Calculations on AlOCl (space group #59) with HSE06 hybrid DFT yield a calculated smallest direct band-gap energy Eg,dir of 7.61 eV.
With r2SCAN+rVV10, we obtain for Sc₅BiSb₄ (space group #194) a cell volume per atom of 25.5 Å^3/atom.